- 4H-SiC in P63mc, Hf on C's site, 4H polytype, hexagonal (h) C site, neutral, Hf relaxed off the site, like an interstitial beside a vacancy, 1e20 defects/cm³, averaged over directions: PBEsol (partly with r²SCAN force constants) + T-matrix and Boltzmann transport (remark: the same calculation in r2SCAN missed its lab check; from a small supercell, whose images affect the defect strongly; rough, as it relaxed to another structure than r2SCAN's; that move may be an artifact of one k-point; rough, as its distortion may be an artifact of one k-point) κ$_L$ (300 K, boundary MFP 20 nm) 20.1 W/(m·K), κ$_L$ (300 K, boundary MFP 100 nm) 34.7 W/(m·K), κ$_L$ (300 K, boundary MFP 1000 nm) 45.6 W/(m·K)